* Al5CoTi (P4/mmm): DFT (LDA) enthalpy of formation -0.47 eV/atom
* AlZnV4C2 (P-6m2), on the lattice of V4AuAlC2: DFT-r2SCAN e-ph resistivity at 300 K (I ∥ ab) 42.02 μΩ-cm, phonon-limited resistivity along the c axis at 300 K 99.14 μΩ-cm, electronic mean free path at T = 300 K 3.764 nm
* Zr3S5Te (P3m1): r2SCAN+D3(BJ)-ATM enthalpy of formation -1.73 eV/atom
* In3CuP2Se2 (P-4m2): DFT (LDA) calculated band gap 0.00 eV
* MnLaAsO6 (P312): DFT-PBEsol elastic stiffness constant C33 215.6 GPa, elastic stiffness constant C44 60.76 GPa, highest spin moment of any atom 2.478 μB, Poisson's ratio (Voigt–Reuss–Hill average) 0.327, polycrystalline longitudinal elastic wave velocity vl 6.650 km s⁻¹, vt (polycrystal) 3.371 km s⁻¹
* Sn3CdPb2Se6 (C2/m): DFT-r2SCAN lowest ω_opt(Γ) (< 0 if imaginary) -36.08 cm-1
* VZrN2 (Pmma), on the lattice of ZrTiN2: HISS calculated band gap 0.00 eV
* SrS2 (I4/mcm): DFT (LDA) enthalpy of formation -1.60 eV/atom
* OsAsSb (Pmn21): DFT-r2SCAN enthalpy of formation -0.17 eV/atom
* Sr4CdHgAs4 (Cm), +0.5% biaxial strain in the (001) plane: DD-RSH-CAM+SOC calculated min. direct gap 0.874 eV
* Nb2Sr2O7 (C2/m): DFT-HSE06 cell length a 6.942 Å, cell length b 10.26 Å, unit-cell edge length c 5.615 Å, calculated density 4.018 g cm⁻³, average nearest-neighbor distance ⟨dNN⟩ 1.956 Å, lattice angle β of the conventional cell 102.1 deg [experiment: Nb2Sr2O7 (Cmc21): density = 5.206 g/cm³ (from XRD lattice parameters)]
* NbC (P-6m2): DFT-PBEsol lowest ω_opt(Γ) (< 0 if imaginary) 504.3 cm-1
* Ag2CuPS4 (I-4): DFT-r2SCAN electron effective mass 0.23 m_e
* HfCdSb (P4/nmm): DFT-PBEsol (remark: without LO-TO splitting) ω_max(Γ) 174 cm-1
* Ni3IrSc2 (R-3m): PET-OMat-S (machine-learned potential) volume 14.4 Å3/atom
* KAuF6 (R-3m): DFT-HSE06 calculated min. direct gap 4.635 eV
* Li2BeBr4 (I-42m): DFT-r2SCAN static relative permittivity 4.6
* W2ZrSi2 (P4/mbm), on the lattice of ZrTa2Si2: DFT-PBEsol density of states within about 0.2 eV of the Fermi energy 0.646 states/eV per atom
* VNa3O4 (P-43m): DFT-r2SCAN mean phonon thermal conductivity κph at a temperature of 300 K 6.662 W/m-K, directionally averaged lattice thermal conductivity at 300 K without isotope scattering 6.668 W/m-K
* Re4S4Te3Se (R3m), -0.5% biaxial strain in the (0001) plane: DFT-r2SCAN lowest ω_opt(Γ) (< 0 if imaginary) 93.36 cm-1
* PbCdP2 (I-42d), on the lattice of CdGeP2: DFT-HSE06 calculated band gap 0.74 eV
* V4WMn (F-43m): DFT-HSE06 calculated band gap 0.00 eV
* Sn5Ge4Si (R3m): PBEsol+D3(BJ) enthalpy of formation 0.11 eV/atom
* ScTe (P-6m2): DFT-PBEsol product of resistivity and electron mean free path in the ab plane 11.31 10⁻¹⁶ Ω m², c-axis resistivity scaling figure of merit (ρ0λ) 13.68 10⁻¹⁶ Ω m²
* rock-salt BaSe (Fm-3m): PET-OMAD-S (machine-learned potential) polycrystalline longitudinal elastic wave velocity vl 3.617 km s⁻¹, vt (polycrystal) 2.012 km s⁻¹, Debye temperature derived from elastic moduli 203.3 K
* Be2PN3 (Cmc21): M06-2X calculated band gap 9.21 eV
* MnCr2 (Cmcm), -1.6% biaxial strain in the (010) plane: DFT-r2SCAN largest Mn–ligand distance in the first coordination shell 2.797 Å, out-of-plane strain ε⊥ for the (010) orientation 1.378 %
* Ti2SiGe (P2/m): PET-OMAD-S (machine-learned potential) Hill shear modulus 39.15 GPa, modulus of elasticity (Hill average) 106.4 GPa, Poisson's ratio (Voigt–Reuss–Hill average) 0.359, polycrystalline longitudinal elastic wave velocity vl 5.684 km s⁻¹, vt (polycrystal) 2.665 km s⁻¹, Debye temperature derived from elastic moduli 363.8 K
* YCo4Ga (F-43m): PET-OMat-S (machine-learned potential) lowest ω_opt(Γ) (< 0 if imaginary) 107.3 cm-1
* Ag2B2SSe3 (C2): DFT-PBEsol (remark: doubtful) direction-averaged hole mass mh (harmonic mean) 0.319 m_e
* Ni5Pt (P4/mmm), on the lattice of CoNi5: DFT-PBEsol calculated band gap 0.00 eV
* PbSn2Si5 (P-42m): PBEsol+SOC calculated band gap 0.00 eV